{"compound": "F interstitial at the asymmetric Σ75 (3 -4 0)/(2 -11 10) grain boundary in bcc Mo (52.2°)", "system": "stability rank 1 (of 129 sites, from the most stable down) by ML interatomic potential, 0.67 solute atoms per nm² of area", "method": "DFT-r2SCAN", "remark": "not checked against measurements", "segregation energy from its most stable site in bulk Mo (negative if bound) [eV]": -3.18}